- Ta2RhIrGe2 [Pm], 193Ir Mössbauer spectrum: r2SCAN mean isomer shift against Ir metal 1.39 mm/s
- FeIr5 [P2/m], 193Ir Mössbauer spectrum: r2SCAN mean isomer shift against Ir metal 0.22 mm/s
- YZr2Ir3 [No. 123], 193Ir Mössbauer spectroscopy: r2SCAN mean isomer shift against Ir metal 1.35 mm/s
- La2ScIr4Si3 [No. 115], 193Ir Mössbauer spectroscopy: r2SCAN mean isomer shift against Ir metal 0.79 mm/s
- Ir3Zn2Ga2 [No. 166], 193Ir Mössbauer spectroscopy: r2SCAN mean isomer shift against Ir metal -0.67 mm/s
- MgIr3 [No. 65], 193Ir Mössbauer spectroscopy: r2SCAN mean isomer shift against Ir metal 0.31 mm/s
- Ti2FeIr2AgAl2 [No. 115], 193Ir Mössbauer spectroscopy: r2SCAN mean isomer shift against Ir metal 1.13 mm/s
- Ir3PtGe4 [No. 6], 193Ir Mössbauer spectroscopy: r2SCAN mean isomer shift against Ir metal -0.77 mm/s
- Y4Ir3Cu [No. 123], 193Ir Mössbauer spectroscopy: r2SCAN mean isomer shift against Ir metal 1.62 mm/s
- Ca2NiIr3Ga4 [No. 115], 193Ir Mössbauer spectroscopy: r2SCAN mean isomer shift against Ir metal 0.87 mm/s
- Zr3Ir4 [R-3], 193Ir Mössbauer spectrum: r2SCAN mean isomer shift against Ir metal 1.01 mm/s
- Ti2Ir3In [P4/mmm], 193Ir Mössbauer spectrum: r2SCAN mean isomer shift against Ir metal 0.69 mm/s
- La8Ru2Ir3 [No. 12], 193Ir Mössbauer spectroscopy: r2SCAN mean isomer shift against Ir metal 3.50 mm/s
- VW5Ir6 [No. 71], 193Ir Mössbauer spectroscopy: r2SCAN mean isomer shift against Ir metal 0.86 mm/s
- Ti5MnIr6 [No. 10], 193Ir Mössbauer spectroscopy: r2SCAN mean isomer shift against Ir metal 1.16 mm/s
- Ir5PdAl6 [No. 65], 193Ir Mössbauer spectroscopy: r2SCAN mean isomer shift against Ir metal -0.42 mm/s
- Ca4Ir8As7 [No. 11], 193Ir Mössbauer spectroscopy: r2SCAN mean isomer shift against Ir metal -0.58 mm/s
- Mg2Ir3Al9 [No. 63], 193Ir Mössbauer spectroscopy: r2SCAN mean isomer shift against Ir metal 0.85 mm/s
- Hf3TiIr12 [No. 123], 193Ir Mössbauer spectroscopy: r2SCAN mean isomer shift against Ir metal 0.59 mm/s
- skutterudite Sn3Ir2Se3 [No. 148], 193Ir Mössbauer spectroscopy: r2SCAN mean isomer shift against Ir metal -0.72 mm/s
- Rh7Ir4Pt [No. 2], 193Ir Mössbauer spectroscopy: r2SCAN mean isomer shift against Ir metal 0.50 mm/s
- Ir5CuGa4 [No. 123], 193Ir Mössbauer spectroscopy: r2SCAN mean isomer shift against Ir metal -1.17 mm/s
- Ir3PtGa4 [No. 123], 193Ir Mössbauer spectroscopy: r2SCAN mean isomer shift against Ir metal -0.93 mm/s
- Ru2Ir [No. 8], 193Ir Mössbauer spectroscopy: r2SCAN mean isomer shift against Ir metal 0.78 mm/s
- Ti3Ir4Al [Pmma], 193Ir Mössbauer spectrum: r2SCAN mean isomer shift against Ir metal 0.91 mm/s
- Ti2FeIr2CuIn2 [No. 115], 193Ir Mössbauer spectroscopy: r2SCAN mean isomer shift against Ir metal 0.55 mm/s
- Ti2Ir6B [P4/mmm], 193Ir Mössbauer spectrum: r2SCAN mean isomer shift against Ir metal 0.18 mm/s